| crystal | space group | system | method | remark | result |
|---|---|---|---|---|---|
| diffusion of the interstitial H in bulk NiSi2 | - | - | RPBE | the same calculation in r2SCAN missed its lab check | migration activation energy 0.18 eV |
| Nb2N | P-31m | Ir diffusion via vacancies, on Nb's site, paired with a vacancy of Nb | optB86b-vdW on r2SCAN geometries | not checked against measurements; activation energies built on it missed their lab check | barrier to migration parallel to the (001) plane 2.90 eV; upper bound on the barrier to 3D long-range migration, Em 3.02 eV; E_saddle,max (solute hops) − E_min (solute–vacancy pair) 2.16 eV |